r2SCAN meta-GGA predicts that the 189Os Mössbauer spectrum of TmOsB₂ (space group Pnma, no. 62) has an Os isomer shift relative to a ¹⁸⁹Ir source of -0.07 mm/s.